First-principles data

optB88-vdW//rev-vdW-DF2 run on decomposition of adsorbed Si3H8 to adsorbed SiH3SiH2SiH2 and adsorbed H on silicon-terminated C54 TiSi2(111) with 10.3 preadsorbed chlorine atoms per square nanometer, surface cell area 1.36 nm² (remark: the same calculation in rev-vdW-DF2 missed its lab check on clean surfaces' barriers; the layer has a lower arrangement that the search missed; the surface itself rearranges; counts from the reactant's rearranged layer; the top may be too high, as its layer is in a higher form than the reactant's; may include a further rebuilding of the surface) finished: energy of the transition state relative to the gas-phase reactant = 1.68 eV
rev-vdW-DF2 on r²SCAN+rVV10 geometries run on amorphous-phase SiO2, one HF molecule, most favorable site in one cell, center to nearest glass atom 2.58 Å before insertion, shortest contact after insertion 1.67 Å for H–O (remark: not checked against measurements; a learned potential made the glass) finished: solution energy (from the free gas, negative if bound) = -0.41 eV